Calculated properties

| compound | space group | case | theory | result |
|---|---|---|---|---|
| orthorhombic Ca3CuO4 | Pmmm | - | HSE06 | calculated band gap 3.06 eV |
| tetragonal TaWRe | I4mm | - | r2SCAN | shear modulus G 144 GPa; Young's modulus of elasticity 374 GPa |
| cubic GaPO4 | P-43m | - | r2SCAN | incompressibility 234 GPa |
| InGa3As4 | P-43m | (210) surface | r²SCAN+rVV10 | surface formation energy 0.97 J m⁻² |